With r2SCAN, we obtain for Nb2Ru5GaB2 in P4/mbm an unscreened free-electron (Drude) plasma energy of 3.60 eV, a smallest principal value of unscreened ħω_p of 1.97 eV, a lowest plasmon energy of 14.72 eV, an absorptance averaged over the solar spectrum in the opaque limit of 46 %, a luminous transmittance T_lum for a 10 nm thin film of 15 % and a width of the energy range where the principal components of Re ε differ in sign of 0.05 eV. Calculations on Au3In2Bi in Cmcm with r2SCAN yield an unscreened free-electron (Drude) plasma energy of 5.59 eV, a smallest principal value of unscreened ħω_p of 5.27 eV, a lowest plasmon energy of 9.79 eV, a −ε_1/ε_2 at 633 nm of 1.1, an absorptance averaged over the solar spectrum in the opaque limit of 23 % and a luminous transmittance T_lum for a 10 nm thin film of 21 %.